Computed values

Formula, Symmetry, Method, Result
Rb2SeO2F4, I4/mmm, hybrid DFT (HSE06), theoretical smallest valence-to-conduction band gap at the same k-point 5.380 eV; Hill shear modulus 7.63 GPa; Hill-averaged Young's modulus 19.98 GPa; VRH Poisson's ratio 0.309; v_L (polycrystal) 2.765 km s⁻¹; transverse elastic wave velocity in the polycrystal 1.453 km s⁻¹
MgAl2Se4, R-3m, M05, theoretical smallest valence-to-conduction band gap at the same k-point 3.345 eV